| Crystal | Space group | Functional | Energy per atom referenced to the P3121 structure [meV per atom] |
|---|---|---|---|
| cubic tellurium (Te) | #221 | RPA@r²SCAN | 118.8 |